Simulation summary

At the DD-PBE0 on HSE06 geometries level, interstitial tantalum in m-HfO2 (charge -2, spin 1/2, about C1 symmetry, nucleus: Ta with 5 O at 2.12 to 2.22 Å and 3 Hf at 2.56 to 2.84 Å, part of the defect and with the most spin) (remark: transition-metal guests' couplings missed their lab check; this charge is never the stable one; much of the isotropic part may be the PAW potential's error; the PAW potential made test molecules' isotropic parts too large; the orbital term is left out, and may be large; the isotropic part lacks core polarization) shows an isotropic ¹⁸¹Ta hyperfine coupling a of 107 MHz. According to HSE06, interstitial Ta in diamond cubic Si [Fd-3m] (charge +1, spin 1, about C3v symmetry, nucleus: Ta with 10 Si at 2.44 to 2.81 Å, part of the defect and with the most spin) (remark: transition-metal guests' couplings missed their lab check; the ground state is unsure; sensitive to the k-mesh; much of the isotropic part may be the PAW potential's error; the PAW potential made test molecules' isotropic parts too large; the orbital term is left out, and may be large; the isotropic part lacks core polarization; in a test radical the isotropic part was over 25% off the all-electron value) has an isotropic ¹⁸¹Ta hyperfine coupling a of -87.8 MHz.